First-principles data

We ran HSE06 hybrid DFT on P_Al in corundum (Al2O3) (charge state -1, total spin 1/2, approximate point group C3) and found that its total net spin on aluminum atoms is 0.02 electrons, its total net spin on oxygen atoms is 0.30 electrons and its total net spin on phosphorus atoms is 0.68 electrons.